Compound & Space group & Functional & Single-crystal elastic constant C11 [GPa] & Single-crystal elastic constant C12 [GPa] & Single-crystal elastic constant C13 [GPa] & Single-crystal elastic constant C33 [GPa] & Single-crystal elastic constant C44 [GPa] \\
\hline
ZrVCu2Pb4 & P4mm & PET-OMat-S (machine-learned potential) & 101.1 & 49.42 & 46.25 & 101.3 & 0.08 \\